Computed values

Within HSE06 hybrid DFT, InIr2NbS6 [R3] is found to have a theoretical least direct gap of 1.17 eV.
Within r2SCAN+rVV10, 2H-NbS2 [P63/mmc] is found to have a largest atomic moment of 0.44 μB and a size of the spin polarisation at Fermi level of 71 %.